[r²SCAN] tetragonal K₂BaRuO₄ in I4̄m2: magnetic moment at the Ru site = 0.98 μB, magnetic moment at the O site = 0.14 μB
[r²SCAN] NpO2(IO3) in Pna21: magnetic moment at the Np site = 1.58 μB
[r2SCAN+U+rVV10] trigonal AgMn₂I₆ in P3̄1m: magnetic moment at the Ag site = -0.09 μB, magnetic moment at the Mn site = 4.52 μB, magnetic moment at the I site = -0.05 μB
[r2SCAN+U] triclinic Cu₃Mn(SeO₃)₄ in P1̄: magnetic moment at the Mn site = 4.11 μB
[r2SCAN+U] monoclinic Ni₂V₈O₁₅ in C2/c: magnetic moment at the Ni site = -1.63 μB
[r²SCAN] orthorhombic PdU₂S₄ in Fdd2: magnetic moment at the Pd site = -0.08 μB, magnetic moment at the U site = 1.94 μB
[r2SCAN+U] Tl3Zn2VF9 in P-3m1: magnetic moment at the V site = 2.30 μB
[r²SCAN] trigonal CoRhPd in P3m1: magnetic moment at the Co site = 2.26 μB, magnetic moment at the Rh site = 0.79 μB, magnetic moment at the Pd site = 0.36 μB
[r²SCAN] Ni2Rh6Ga in C2/c: magnetic moment at the Ni site = 0.92 μB
[r²SCAN] orthorhombic Fe₃Co₂Ni₃ in Immm: magnetic moment at the Co site = 1.95 μB
[r2SCAN+rVV10] triclinic CuC₁₀N₂H₈Br₄ in P1̄: magnetic moment at the N site = 0.05 μB, magnetic moment at the Cu site = 0.54 μB
[r²SCAN] TiNiGa in P-6m2: magnetic moment at the Ti site = 0.41 μB, magnetic moment at the Ni site = 0.39 μB
[r²SCAN] tetragonal Fe₂MnGa in P4/mmm: magnetic moment at the Fe site = 2.67 μB, magnetic moment at the Mn site = 3.16 μB, magnetic moment at the Ga site = -0.15 μB
[r2SCAN+U+rVV10] monoclinic CsTlVCl₆ in C2: magnetic moment at the V site = 1.01 μB
[r²SCAN] hexagonal La₆PdZn₂ in P6̄2m: magnetic moment at the Zn site = -0.07 μB
[r2SCAN+rVV10] VW4Se10 in R3m: magnetic moment at the V site = 1.02 μB
[r²SCAN] tetragonal Hf₂CoRu₅B₂ in P4/mbm: magnetic moment at the Hf site = -0.04 μB, magnetic moment at the Co site = 2.24 μB
[r²SCAN] rhombohedral Ag₆TeF₁₂ in R3̄: magnetic moment at the Ag site = 0.21 μB
[r²SCAN] hexagonal ScCoZn in P6̄2m: magnetic moment at the Sc site = -0.12 μB
[r2SCAN+U] Ba2BiNiO6 in Fm-3m: magnetic moment at the Ni site = 1.34 μB, magnetic moment at the O site = -0.07 μB
[r2SCAN+rVV10] hexagonal LaPuCl₆ in P6̄: magnetic moment at the Pu site = 4.78 μB
[r2SCAN+U] monoclinic Cr(PO₄)F in C2/c: magnetic moment at the Cr site = 1.79 μB, magnetic moment at the F site = 0.03 μB
[r²SCAN] orthorhombic Fe₅RuIr₆ in Immm: magnetic moment at the Ru site = -0.95 μB
[r²SCAN] orthorhombic KGdF₄ in Pnma: magnetic moment at the Gd site = 6.86 μB